Calculated properties

formula & symmetry & case & theory & remark & result \\
\hline
tantalum & #229 & unsupported (110) film with a thickness of 1.17 nm, made, 5 atomic layers, with 6.5 Cl atoms/nm² adsorbed in an ordered layer on the top face, 300 K, current along [001] & r2SCAN & not checked against measurements & ballistic conductance per width 20.8 G₀/nm; ballistic conductance per cross-sectional area 1.38 ×10¹⁵ S/m²; ratio to the bulk's ballistic conductance per area 0.784; ratio to the bulk's conductivity (at the same constant relaxation time) 0.666; ratio to the clean film's ballistic conductance (along the same crystal direction) 0.894 \\
isolated neutral F–Se diatomic system & - & lowest electronic state found, head-on collision, by centre-of-mass energy & scalar-relativistic PBE0 & not checked against measurements & distance of closest approach (at 1 eV) 1.355 Å; distance of closest approach (at 3 eV) 1.303 Å; distance of closest approach (at 10 eV) 1.192 Å; distance of closest approach (at 30 eV) 1.040 Å; distance of closest approach (at 100 eV) 0.840 Å; distance of closest approach (at 300 eV) 0.635 Å \\